Computed values

formula, symmetry, case, method, remark, result
MoGeO₂, No. 12, -1% isotropic strain within the (010) plane, MGGAC, doubtful, N(E) within ~0.2 eV of E_F 0.333 states/eV per atom
Li₃Ti₃Ir₃Sn₂Si, No. 44, -, LDA, -, calculated band gap 0.95 eV
KMg₂GaO₄, No. 121, -, MACE-MPA-0 (machine-learned potential), -, minimum optical phonon frequency ω_min at the Γ point (imaginary modes negative) 155.6 cm⁻¹
CaZn₃O₄, No. 115, -, PBEsol, -, calculated band gap 1.20 eV
Ga₄Al₃PAs₆, No. 160, -, GW (G₀W₀@r2SCAN), -, calculated minimum direct band gap 2.047 eV
rock-salt YN, No. 225, "[001] axis strained by +3%, remaining dimensions unchanged", HSE06, -, minimum optical phonon frequency ω_min at the Γ point (imaginary modes negative) 73.10 cm⁻¹
Rb2MnCl5Br, I4mm, -, r²SCAN, -, V/N 27.9 Å^3/atom
Mg5ZnO6, P-6m2, at 2 GPa, r²SCAN, -, ΔV/V -1.339 %
Hf₃PtS₃Se₅, No. 156, "+2% (0001) biaxial strain, out-of-plane dimension fixed", rVV10, -, calculated minimum direct band gap 0.888 eV
WNbS2Se2, P-6m2, on the lattice of WVS2Se2, HSE06+D3(BJ), -, calculated band gap 0.00 eV
Zr₃S₂Se₄, No. 164, -, rVV10, without LO-TO splitting, highest-frequency Γ mode without LO–TO splitting 307 cm⁻¹
LiRhS₂, No. 164, -, LDA, -, average electron effective mass 0.60 m₀